Formula & Case & Theory & Remark & h_N above the clean-surface top atomic plane [angstrom] & Distance from the nitrogen atom to its nearest iridium neighbor [angstrom] & Shortest distance from this nitrogen atom to another nitrogen atom of the layer [angstrom] & N Bader charge [e] \\
\hline
N adsorbate on a stepped Ir(211) slab & N adlayer at 5.5 at./nm² (4 at./cell), energetically preferred site of the most weakly held atom, rest of the layer still on the surface & rev-vdW-DF2 & metastable, as a structure with two adatoms bonded lies lower & 1.33 & 1.86 & 3.32 & -0.57 \\